First-principles data

## ruthenium aluminide (RuAl) in Pm3̄m, complex of two titanium atoms replacing two aluminum atoms, CsCl-type lattice, 108-site supercell, 5.20 Å apart on sites 5.17 Å apart, with 1 host neighbour(s) in common
r2SCAN results
change in the relaxation volume on pairing: 0.0 Å³
largest displacement of a host atom: 0.02 Å
Bader charge of Ti: 1.46 e
shortest Ti-Ru distance: 2.59 Å
displacement of Ti off the lattice site: 0.02 Å

## ruthenium (Ru) in P6₃/mmc, substitutional Al-P pair (both on Ru sites), separated by 4.61 Å, their lattice sites by 4.69 Å, 2 host atoms adjacent to both, 96-site supercell
r2SCAN results
change in the relaxation volume on pairing: 0.0 Å³
largest displacement of a host atom: 0.03 Å
Bader charge of Al: 1.99 e
shortest Al-Ru distance: 2.66 Å
displacement of Al off the lattice site: 0.00 Å
Bader charge of P: -0.35 e

## Co in Fm-3m, C-H pair (interstitial C and interstitial H), 108-site supercell, 2.54 Å apart, sharing 2 host neighbours, C beside 6 Co, H beside 6 Co
r2SCAN results
change in the relaxation volume on pairing: -0.3 Å³
largest displacement of a host atom: 0.12 Å
Bader charge of C: -0.95 e
shortest C-Co distance: 1.85 Å
Bader charge of H: -0.32 e
shortest H-Co distance: 1.79 Å

## nickel monosilicide (NiSi) in Pnma, defect complex of Ga_Si with off-centre O_Ni, MnP prototype, 96-site cell, pair distance d = 4.47 Å vs 3.75 Å between their ideal sites, no host neighbors in common, O 3-fold coordinated by Si
r2SCAN results
change in the relaxation volume on pairing: -0.2 Å³
largest displacement of a host atom: 0.32 Å
Bader charge of Ga: 0.46 e
shortest Ga-Ni distance: 2.38 Å
displacement of Ga off the lattice site: 0.08 Å
Bader charge of O: -1.73 e

## copper (Cu) in Fm3̄m, substitutional Ni-S pair (both on Cu sites), separated by 4.40 Å, their lattice sites by 4.37 Å, 2 host atoms adjacent to both, 108-site supercell
r2SCAN results
change in the relaxation volume on pairing: -0.2 Å³
largest displacement of a host atom: 0.04 Å
Bader charge of Ni: -0.06 e
shortest Ni-Cu distance: 2.50 Å
displacement of Ni off the lattice site: 0.01 Å
Bader charge of S: -0.75 e

## Mo in Im-3m, Cu-B pair (Cu on Mo's site and interstitial B), 108-site supercell, 3.51 Å apart, sharing 2 host neighbours, B beside 6 Mo
r2SCAN results
change in the relaxation volume on pairing: 0.1 Å³
largest displacement of a host atom: 0.43 Å
Bader charge of Cu: -0.37 e
shortest Cu-Mo distance: 2.74 Å
displacement of Cu off the lattice site: 0.03 Å
Bader charge of B: -1.01 e

## CuAl2 in I4/mcm, Mn-C pair (Mn on Cu's site and interstitial C), θ phase structure, 96-site supercell, 2.15 Å apart, sharing 2 host neighbours, C beside 4 Al
r2SCAN results
change in the relaxation volume on pairing: -2.7 Å³
largest displacement of a host atom: 0.37 Å
Bader charge of Mn: -0.91 e
shortest Mn-Cu distance: 2.47 Å
displacement of Mn off the lattice site: 0.27 Å
Bader charge of C: -2.68 e

## silver (Ag) in Fm3̄m, substitutional In-Mn pair (both on Ag sites), separated by 4.11 Å, their lattice sites by 4.11 Å, 4 host atoms adjacent to both, 108-site supercell
r2SCAN results
change in the relaxation volume on pairing: 0.4 Å³
largest displacement of a host atom: 0.03 Å
Bader charge of In: 0.47 e
shortest In-Ag distance: 2.93 Å
displacement of In off the lattice site: 0.00 Å
Bader charge of Mn: 0.82 e